First-principles data

the BiSn2Au6(001) surface in C2/c (film 14.0 angstroms in thickness) was studied in HSE06 (remark: doubtful: it includes the strain energy of another functional's geometry), where its surface energy equals 0.39 J/m2.